Simulation summary

DFT-r2SCAN run on ordered Hf0.25Ti0.75O2 [P2/c], P2/c order with 25% unlike pairs (remark: doubtful: it includes the strain energy of another functional's geometry) finished: energy difference ΔE with respect to the C222 ordered configuration = -0.843 meV atom⁻¹
PET-MAD-S 1.6 (machine-learned potential) run on SnSi2Ge3 [I-4m2] finished: energy difference ΔE with respect to the C222 ordered configuration = 0.234 meV atom⁻¹
DFT-HSE06 run on In3P2As [C2221] (remark: doubtful: it includes the strain energy of another functional's geometry) finished: energy difference ΔE with respect to the C222 ordered configuration = -1.072 meV atom⁻¹
PET-OMat-S (machine-learned potential) run on ordered Ga0.5Al0.5As [C2] finished: energy difference ΔE with respect to the C222 ordered configuration = -0.335 meV atom⁻¹
DFT-PBEsol run on Cd2SeTe [C222], P-4m2 order finished: energy difference ΔE with respect to the C222 ordered configuration = 5.181 meV atom⁻¹
MACE-MPA-0 (machine-learned potential) run on Hf3SnO8 [I212121] finished: energy difference ΔE with respect to the C222 ordered configuration = -0.319 meV atom⁻¹